{"formula": "nitrided SiO2 on Si(001)", "case": "O atom (bonded to 2 Si at 1.64 Å with an angle of 133°; 2.9 Å from the defect's centre; 0.2 Å into the amorphous SiO2 from the interface) at a regular Si-Si bond with added F (charge +1; 1.2 Å into the Si from the interface) in a stack", "xc": "PBEsol ΔSCF on HSE06 geometries", "remark": "atoms' shifts narrowly missed their lab check; one small model of the interface", "core-level O 1s binding-energy shift (relative to the same atom without the defect) [eV]": 0.72, "initial-state part of the O 1s shift (relative to the same atom without the defect) [eV]": 0.57, "final-state (screening) part of the O 1s shift (relative to the same atom without the defect) [eV]": 0.15}
{"formula": "diamond cubic silicon", "sg": "Fd-3m, #227", "case": "substitutional S impurity neighboring a substitutional S impurity, charge +2, atom: Si with 1 S at 2.29 Å and 3 Si at 2.33 to 2.37 Å, 2.3 Å from the defect", "xc": "HSE06 ΔSCF on r²SCAN geometries", "remark": "such values missed their lab check; one k-point can split like atoms by about 0.3 eV; the frozen core may make Si's shifts 10 to 20% too large", "core-level Si 2p binding-energy shift (relative to the perfect crystal) [eV]": 1.46}
{"formula": "InGaZnO4 in the amorphous phase", "case": "In atom (bonded to 5 O; to 6 O without the defect; 2.48 Å from the defect) at an O vacancy (charge +2; the missing O was bonded to 1 In, 1 Ga and 1 Zn; nearest metals Zn at 2.0 Å, Ga at 2.3 Å, In at 2.5 Å, Ga at 3.1 Å and Ga at 3.3 Å)", "xc": "HSE06 on r²SCAN geometries", "remark": "such values missed their lab check, which had only other elements; a learned potential made the glass", "quadrupole coupling C_Q of ¹¹⁵In [MHz]": 353}
{"formula": "amorphous HfO2 with 6.7×10¹⁴ OH/cm²", "case": "reaction C5H13O3Si* + H2 → C5H14O3Si + H* at a full inhibitor layer of trimethoxy(propyl)silane (bound by Si(nPr)(OMe)3 + H* → SiC5H13O2* + CH4O; 2.5 per nm²), slab cell with a surface area of 1.19 nm²", "xc": "rev-vdW-DF2//r²SCAN+rVV10", "remark": "r2SCAN+rVV10 missed its lab check on layers' densities and losses; a higher saddle may lie on the way; an approximate top, which may be no true saddle; an unconfirmed saddle; one patch of a glass that a learned potential made; the reference surface relaxed to a lower form; the saddle may be that of another motion", "activation barrier (from the adsorbed state) [eV]": 1.62, "transition-state energy (relative to the separated reactants) [eV]": 1.57}
{"formula": "La,Nb-codoped polar orthorhombic HfO2 (Pca2₁) with 12.5% La and 12.5% Nb on the cation sites", "case": "zero external stress, random alloy modelled by one Hf24La4Nb4O64 SQS", "xc": "GGA-PBEsol", "remark": "not checked against measurements", "Hill bulk modulus [GPa]": 151, "Hill shear modulus [GPa]": 82}
{"formula": "gaseous Rh(C5Me5)(cod)", "case": "name: (1,5-cyclooctadiene)(pentamethylcyclopentadienyl)rhodium", "xc": "B2GP-PLYP-D3(BJ)//ωB97X-D3(BJ)", "remark": "not checked against measurements", "vertical ionization energy [eV]": 6.42, "adiabatic ionization energy [eV]": 6.13}
{"formula": "reaction NbCp(CO)4(g) + 2 SiH3N(CH3)2(g) → NbSi2(s) + 2 CH3NCH2(g) + 5/3 CH3CCH(g) + 4 CO(g) + 19/6 H2(g)", "xc": "RPBE//rev-vdW-DF2", "remark": "this method missed its lab check, putting depositions too far uphill", "electronic reaction energy [eV]": 6.02, "reaction free energy with each gas at 1 bar (200 °C) [eV]": 0.14, "reaction free energy with each gas at 1 bar (300 °C) [eV]": -0.95, "reaction free energy with each gas at 1 bar (400 °C) [eV]": -2.03}
{"formula": "α-cristobalite SiO2(101) with 4.9 Si-H per nm²", "case": "etch step (*O)3SiH + HF(g) + HF(g) → (*O)2SiHF + *OH + HF(g) (HF breaking the Si-O back bond, with a second HF as the proton's relay), 1.63 nm² slab model", "xc": "r²SCAN+rVV10", "remark": "not checked against measurements", "co-adsorption energy of both molecules before reaction (negative if bound) [eV]": -0.78, "reaction energy (from the separated reactants to the separated products) [eV]": 0.02, "reaction energy (from the separated reactants to the separated products, at the best site found) [eV]": -0.46, "reaction energy (from the separated reactants to the adsorbed products, before desorption) [eV]": -0.34}
{"formula": "gas-phase ion-pair formation e⁻ + TiCp(OMe) → Ti(OMe)⁺ + Cp⁻ + e⁻", "xc": "PBE0-D3(BJ)//ωB97X-D3(BJ)", "remark": "not checked against measurements", "thermochemical threshold energy at 0 K [eV]": 8.87}
{"formula": "tetragonal (P42/nmc) Hf0.5Zr0.5O2 doped with 6.25 at.% Si (cation basis)", "case": "film constrained in plane to the (111) net of the polar phase, biaxially strained by -1%, own lowest-energy orientation, alloy modeled by one Hf15Zr15Si2O64 SQS", "xc": "HSE06 on r²SCAN+rVV10 geometries", "remark": "not checked against measurements; the tetragonal cell is distorted, and is tetragonal only on average", "theoretical band gap (counting any defect levels) [eV]": 5.88}
{"formula": "gold", "sg": "Fm-3m, #225", "case": "S substituting for Au at the unstable stacking fault for 1/6[11-2] slip on (111)", "xc": "r²SCAN", "remark": "not checked against measurements; a lower structure may be missing", "segregation energy (on the site nearest the fault plane, negative if bound) [eV]": -0.133, "change in the fault energy per 1% of sites (estimated for a dilute random solution) [mJ/m²]": -5.0}
{"formula": "aqueous oxidation of the Si-H bond of Si(SiH3)3-H (a cluster model of silicon) by H2O2 with F⁻", "case": "3 further explicit waters, etchant at 1 mol/L, its parts already together, an alternative to the lowest path found, multistep oxidation", "xc": "PBE0-D3(BJ)/SMD//B3LYP-D4", "remark": "this method missed its lab check", "Gibbs energy barrier at 25 °C (largest rise from the reactants or any minimum reached first) [kJ/mol]": 120.9}